Computed values

When monoclinic magnesium cadmium mercury telluride MgCdHg2Te4 (Pm, No. 6) is calculated with HSE, the formation energy per atom is -0.5 eV/atom.
When cubic yttrium indium oxide Y6In2O (Fm-3m, No. 225) is calculated with PET-OMAD-S (machine-learned potential) (remark: without LO-TO splitting), the highest Γ-point phonon frequency is 351 cm^-1.
We ran revPBE0+SOC on orthorhombic Ga2Al2PSbAs2 (Fmm2, No. 42) and found that its volume per atom is 24 A^3/atom.
We ran GGA-PBEsol on LuTiAl6 (P4/mmm) and found that its elastic tensor component C33 is 186.1 GPa, its elastic tensor component C44 is 76.22 GPa, its ν (Hill average) is 0.203, its polycrystalline P-wave velocity is 6.352 km s⁻¹, its transverse acoustic velocity vT in polycrystalline form is 3.879 km s⁻¹ and its Debye temperature from elastic constants is 500.1 K.